Calculated properties

[r2SCAN] monoclinic BeGaHfN3 [Cc]: mean atomic volume = 11.1 Å³/atom
[r2SCAN] Sc2AsS [I41/amd]: computed electronic band gap = 0.00 eV
[r2SCAN] orthorhombic K2NaPO4 [Pnma]: computed electronic band gap = 5.08 eV
[r2SCAN] orthorhombic TaNb2VIr4Ge4 [Pmm2], element: Ir: range of ¹⁹³Ir isomer shifts across sites = 0.05 mm/s
[HSE06] tetragonal Ba2PdTiO5 [P4/mmm]: computed smallest direct gap = 2.70 eV, computed Eg^SOC = 2.47 eV
[r²SCAN+rVV10] monoclinic Pd3Se4(001) surface [C2/m]: workfunction = 5.46 eV
[HSE06] tetragonal SrZnBiH [P4/nmm] (remark: without spin-orbit coupling): computed electronic band gap = 0.28 eV
[r2SCAN] rhombohedral CaNiAl4Ge2(10-14) surface [R-3m], nonmagnetic calculation: workfunction = 4.12 eV
[r2SCAN] tetragonal LiCuAl4(113) surface [P4/mmm]: workfunction = 3.94 eV
[PBEsol] Sc2PbC [R-3m]: ρ = 7.00 g/cm³, decomposition energy (negative if stable) = 7 meV atom⁻¹, DOS(EF) = 0.48 per eV per atom
[r²SCAN, from the Fermi surface] orthorhombic Ta5CN4 [Amm2]: mean plasma frequency = 3.40 eV
[r2SCAN] tetragonal MnSn2 [I4/mcm]: maximum on-site magnetic moment = 3.58 μB, μ0M = 0.00 T, Fermi-level spin polarization magnitude = 0.00 %, ferromagnetic stabilization energy relative to the lowest competing magnetic order = -78 meV per magnetic atom; vs lab value: ordered moment 2.33 μB (for Mn)